Cu2ZnSnSe2S2 in P-421m, 2 + 2 superlattice | PBEsol | K_0 72 GPa
LaPd2Ga in R-3m | PET-OMat-S (machine-learned potential) | K_0 82 GPa
tetragonal Nb-Ru-Rh-Al compound NbRu2RhAl2 in No. 99 | PET-OMat-S (machine-learned potential) | K_0 197 GPa
monoclinic ordered InP0.8Sb0.2 in No. 8 | MACE-MPA-0 (machine-learned potential) | K_0 60 GPa
trigonal PdCo2InSb (palladium cobalt indium antimonide) in No. 156 | MACE-MPA-0 (machine-learned potential) | K_0 119 GPa
CaYCuZn in F-43m | HSEsol | K_0 53 GPa
Li3H2F in P-3m1 | PET-MAD-S 1.6 (machine-learned potential) | K_0 47 GPa
monoclinic ordered Ga0.4Al0.6Sb in No. 5 | PBEsol | K_0 53 GPa
orthorhombic La-Co-Al compound La2Co2Al in No. 71 | PBEsol | K_0 78 GPa
trigonal Zn3Be3Se5Te in No. 156 | PET-OMAD-S (machine-learned potential) | K_0 66 GPa
tetragonal V-Cr compound V3Cr in No. 123 | SevenNet-l3i5 (machine-learned potential) | K_0 205 GPa
triclinic AgCuCdGeSeS3 in No. 1 | PET-OMAD-S+D3(BJ) (machine-learned potential) | K_0 72 GPa
orthorhombic CdPb3S2Se2 in No. 25 | PET-OMAD-S (machine-learned potential) | K_0 55 GPa
cubic Cu3AuI4 (copper gold iodide) in No. 215 | PET-OMAD-S+D3(BJ) (machine-learned potential) | K_0 55 GPa
HfW2N2 in Immm | PBEsol | K_0 326 GPa
orthorhombic V-Mn-Ir-Pt compound VMnIrPt in No. 47 | r2SCAN (remark: doubtful) | K_0 201 GPa
Hf2VAu in P4/mmm | HSE12s | K_0 141 GPa
orthorhombic CdZn4S3Te2 in No. 44 | PBEsol | K_0 62 GPa
orthorhombic germania (GeO2) in No. 40 | PET-OMAD-S (machine-learned potential) | K_0 28 GPa [measured: GeO2 (rutile, P42/mnm): bulk modulus = 265 GPa (single crystal, isothermal, K' assumed 4, diamond anvil cell XRD)]
orthorhombic Y-Sc-Pd-Zn compound YScPdZn in No. 38 | PET-OMat-S (machine-learned potential) | K_0 75 GPa
BaSnN2 in I-42d | PET-OMAD-S (machine-learned potential) | K_0 83 GPa
orthorhombic Ba-Au-Zn compound Ba2Au2Zn in No. 71 | PET-OMat-S (machine-learned potential) | K_0 30 GPa
triclinic Sr-Au-In-Ag compound Sr4Au4In3Ag in No. 1 | PET-OMAD-S (machine-learned potential) | K_0 52 GPa
tetragonal Zr2VC2N in No. 139 | MACE-MPA-0 (machine-learned potential) | K_0 242 GPa
orthorhombic Na2GeCl4 in No. 65 | LDA | K_0 21 GPa
tetragonal ordered Ta0.125Nb0.875 in No. 123 | GFN1-xTB (tight binding) | K_0 112 GPa
rhombohedral Mg4N2ClI in No. 166 | PET-OMat-S (machine-learned potential) | K_0 75 GPa
rhombohedral NbInO2 (niobium indium oxide) in No. 166 | MACE-MPA-0 (machine-learned potential) | K_0 116 GPa
hexagonal KInO2 (potassium indium oxide) in No. 194 | PBEsol | K_0 96 GPa
Sr5Mg3Ge4 in P-43m | PET-OMAD-S (machine-learned potential) | K_0 33 GPa
PtPd2Ga in P4/mmm | PBEsol | K_0 209 GPa
orthorhombic Ru-Cu-Al compound Ru2CuAl3 in No. 65 | PET-OMAD-S (machine-learned potential) | K_0 176 GPa